First-principles data

Q: What does HSE06 give for a C atom (bonded to 4 Si at 1.87 to 1.92 Å; 0.7 Å into the 4H-SiC from the interface at the C face (000-1) of 4H-SiC) in a stack of SiO$_{2}$ on the {0001} faces of 4H-SiC (structural model 4) (remark: one small model of the interface)?
A: The net charge on C from ground-state IAO population analysis is -1.10 e.